First-principles data

Y2InAlN4 (Pm), neutral In vacancy, 32-atom cell by HSEsol → calculated energy separation between the highest filled and lowest empty states 0.931 eV, net spin magnetisation per cell 3 Bohr magnetons, maximum local spin moment 0.529 Bohr magnetons
Li₂Cu₂TiS₄ (I4̄2m), (001) slab, 16.8 Å slab by r²SCAN → average nearest-neighbor distance 2.290 Å, height difference between the highest and lowest nuclei in the film 15.40 Å, smallest interatomic separation 2.208 Å
Rb₂MgCdF₆ (Fm3̄m), neutral Rb vacancy defect, 30-atom host supercell by HSE06 (remark: doubtful: the run may have ended in a false, metastable or unconverged electronic or spin state) → calculated widest gap in the density of states around EF 6.888 eV, calculated energy separation between the highest filled and lowest empty states 0.000 eV, maximum local spin moment 0.111 Bohr magnetons
MgNiAu₆ (P4/mmm), Al substituting for Mg, 1-in-4 replacement by r²SCAN → energy of substitution 0.80 eV
La₂PtGa (P2₁/m), (010) slab, 13.0 Å slab by r2SCAN+SOC → work function 3.10 eV
In₆AlSb₇ (Cm), Ge substituting for In (site 4 of 6), 1-in-18 replacement by r²SCAN → length of lattice vector a 7.959 Å, unit-cell edge length b 4.587 Å, lattice constant c 26.42 Å, ⟨dNN⟩ (dopant site, 4-fold coordination) 2.739 Å, relative change in volume per atom -0.172 %
Cu₂CdSiTe₄ (Fmm2) by WC → calculated VBM–CBM gap 0.41 eV
Hf3GeO8 (I-42m), In substituting for Hf (8-fold site), 1 in 12 by r2SCAN+D3(BJ) → net spin magnetisation per cell 0.916 Bohr magnetons, maximum local spin moment 0.073 Bohr magnetons
CsCl-type MnPd, Ag substituting for Mn, Ag doping level: 25% by HSE06 (remark: not the ground state) → DOS near EF (about ±0.4 eV) 0.270 states/eV per atom, spin polarization P close to the Fermi level -11.96 %, net spin magnetisation per cell 14.48 Bohr magnetons, maximum local spin moment 4.524 Bohr magnetons
Zr₂V₃IrGa₂ (Imm2) by GGA-PBEsol → volume 15.5 A^3/atom
Ti4C2O (C2/m), (001) surface, 4.6 Å film by r²SCAN → calculated VBM–CBM gap 0.00 eV
Hf₂ZrTiN₄ (R3̄m) by rev-vdW-DF2 → DOS near EF (about ±0.2 eV) 0.338 states/eV per atom